compound, system, method, remark, vertical level above valence band of monoclinic HfO2 (charge +1 to 0) [eV], relaxation energy after the vertical transition (charge +1 to 0) [eV], vertical level above valence band of monoclinic HfO2 (charge 0 to +1) [eV], relaxation energy after the vertical transition (charge 0 to +1) [eV], mass-weighted displacement ΔQ between the charge states (+1/0) [amu^½ Å]
interstitial Hf near the interface of monoclinic HfO2(001) on amorphous SiO2, "1.1 Å into the amorphous SiO2 from interface 2, bonded to 5 O at charge +4, bonded to 6 O at charge -2", HSE, one site in one model; a metastable level; includes a wider rearrangement of the stack; the defect moves or rebonds away from this site; this method missed its lab check; includes rebonding, 5.26, 1.62, 1.56, 2.08, 7.3